crystal  symmetry  functional  remark  formation energy referenced to the C2/m phases of CdSn<sub>5</sub>Te<sub>6</sub> and CdSn<sub>5</sub>S<sub>6</sub> [meV atom⁻¹]
CdSn5Te2S4  C2/m  GGA-PBEsol  doubtful: the cell and its end members may not have kept one structure  35.32